compound  case  functional  shortest interfacial N-Zr bond, adsorbate N to substrate Zr [Å]  largest change in C-N bond length on adsorption [Å]
pyridine adsorbed on hydroxylated monoclinic ZrO2(-111), with 2.3 terminal OH, 2.3 bridging OH and 2.3 H2O per nm²  coverage 0.75 per nm², intact  r2SCAN+rVV10  2.45  0.010